BEEF-vdW on rev-vdW-DF2 geometries gives an ordered monolayer of the alkyne C6H10 (R-C≡CH → RCC* + ½ H2, R = butyl) on clean aluminum (111) surface (2-molecule cell, 4.15 molecules/nm²) (remark: not checked against measurements; a thicker slab binds a little more weakly) a reaction energy per molecule relative to the uncoated surface and gas-phase molecules (negative = favorable) of -0.62 eV.

BEEF-vdW on rev-vdW-DF2 geometries gives an ordered monolayer of the amine C18H39N (R-NH2 → RNH2*, R = octadecyl) on adsorbate-free AlN(10-10) (2-molecule cell, 4.32 molecules/nm²) (remark: not checked against measurements; protons moved, so the layer isn't quite the equation's product) a reaction energy per molecule relative to the uncoated surface and gas-phase molecules (negative = favorable) of -3.22 eV.

rev-vdW-DF2 predicts that an ordered monolayer of the alkyne C8H6 (R-C≡CH → RCC* + ½ H2, R = phenyl) on adsorbate-free NiAl(110) (2-molecule cell, 3.46 molecules/nm²) (remark: not checked against measurements) has a reaction energy per molecule relative to the uncoated surface and gas-phase molecules (negative = favorable) of -1.49 eV, a reaction energy per unit area relative to the uncoated surface and gas-phase molecules (negative = favorable) of -5.2 eV/nm² and a substrate workfunction (WF) before SAM deposition of 4.91 eV.

BEEF-vdW on rev-vdW-DF2 geometries gives an ordered monolayer of the carboxylic acid C13H23F3O2 (R-COOH → RCOO* + ½ H2, R = 12,12,12-trifluorododecyl) on clean silver (111) surface (1-molecule cell, 4.63 molecules/nm²) (remark: not checked against measurements) a reaction energy per molecule relative to the uncoated surface and gas-phase molecules (negative = favorable) of -0.75 eV and a substrate workfunction (WF) before SAM deposition of 4.65 eV.

r²SCAN+rVV10 on rev-vdW-DF2 geometries gives an ordered monolayer of the carboxylic acid C13H26O2 (R-COOH → RCOO* + ½ H2, R = dodecyl) on bare Ru(10-10) (3.49 molecules per nm², 2 per cell) (remark: not checked against measurements) a reaction energy per molecule relative to the uncoated surface and gas-phase molecules (negative = favorable) of -2.87 eV and a substrate workfunction (WF) before SAM deposition of 4.83 eV.

optB88-vdW on rev-vdW-DF2 geometries gives an ordered monolayer of the amine C4H11N (R-NH2 → RNH2*, R = butyl) on clean titanium (0001) surface (2-molecule cell, 5.39 molecules/nm²) (remark: not checked against measurements; r2SCAN+rVV10's magnetism here may be an artefact; without spin, though the layer may be magnetic) a reaction energy per molecule relative to the uncoated surface and gas-phase molecules (negative = favorable) of -1.39 eV.

BEEF-vdW on rev-vdW-DF2 geometries gives an ordered monolayer of the thiol C12H26S (R-SH → RS* + ½ H2, R = dodecyl) on clean palladium (111) surface (1-molecule cell, 5.09 molecules/nm²) (remark: not checked against measurements; r2SCAN+rVV10's magnetism here may be an artefact) a reaction energy per molecule relative to the uncoated surface and gas-phase molecules (negative = favorable) of -1.55 eV and a substrate workfunction (WF) before SAM deposition of 5.48 eV.

BEEF-vdW on rev-vdW-DF2 geometries gives an ordered monolayer of the phosphonic acid C12H24F3O3P (R-PO(OH)2 → RPO3H* + ½ H2, R = 12,12,12-trifluorododecyl) on bare Au(111) (4.58 molecules per nm², 1 per cell) (remark: not checked against measurements; without the herringbone reconstruction) a reaction energy per molecule relative to the uncoated surface and gas-phase molecules (negative = favorable) of -0.76 eV and a substrate workfunction (WF) before SAM deposition of 5.34 eV.